Crystal, Space group, System, Method, Remark, Surface energy σ [J/m2]
ZnAlMoO4, R3m, (11-20) surface, r2SCAN, -, 2.00
Be3TaN3 (10-10) surface, P-6m2, -, r2SCAN, may be polar, 2.13
LiSr2Mg2AlN4, P21/m, (101) surface, r2SCAN, -, 1.04
Sc5Pt2In4 (011) surface, Pbam, -, r2SCAN, -, 1.42
lanthanum lutetium oxide (02-21) surface, R-3, -, r2SCAN, -, 0.88
NbV7S14 (12-31) surface, P-3, -, r2SCAN, -, 0.51
Ba16CaPt7O24, Amm2, (011) surface, r2SCAN, may be polar, 0.82
Li3NbS4 (110) surface, I41/amd, -, r²SCAN+rVV10, -, 0.36
LiFeO2, Pnma, (041) surface, r2SCAN, -, 1.14
antiferroelectric potassium cyanide (101) surface, -, -, r2SCAN, -, 0.13
CsSrRu4As4, P4/mmm, (001) surface, r2SCAN, -, 0.33
V2Re (110) surface, P42/mnm, -, r2SCAN, -, 2.85
AgCu3I4 (120) surface, Pmn21, -, r2SCAN, -, 0.12
TiW2C2 (01-15) surface, R-3m, -, r2SCAN, -, 1.89
sodium dichromate (101) surface, P-1, without spin polarization, r2SCAN, -, 0.19
Rb2SrB3CN2 (001) surface, C2, -, r²SCAN+rVV10, -, 0.16